DFT results

NaLuSO (No. 43) by DFT-PBEsol (remark: doubtful: the cell's symmetry or starting geometry may have kept it from a lower structure) -> energy relative to the composition-weighted average of NaLuO2 and NaLuS2 in their I41/amd forms 188.6 meV/atom